We ran r2SCAN+rVV10 on a single Rh atom adsorbed on W(110) precovered with a (2×1) half monolayer of O in threefold hollows (remark: the adatom is metastable, as it's lower once it enters or rearranges the surface) and found that its shortest distance to an W atom at the most stable adsorption site is 2.39 Å, its adatom height at the lowest-energy site, relative to the outermost atom of the clean surface is 0.68 Å, its Bader partial charge at the energetically preferred site is -0.40 e and its magnitude of the adatom's Hirshfeld magnetic moment (spin only) at the lowest-energy site is 0.00 μ_B.